Computed values

| compound | space group | system | theory | electron work function [eV] |
|---|---|---|---|---|
| Ag₅Sn₃Sr₂ | Ibam | (021) surface plane | r²SCAN | 3.83 |
| GeSbZr | P4/nmm | (001) surface plane | r²SCAN | 4.91 |
| Ir2CuGa3 | C2 | (100) surface | r²SCAN | 4.77 |
| Ba4MnCu4Al | P21/m | (001) surface | r2SCAN+rVV10 | 2.73 |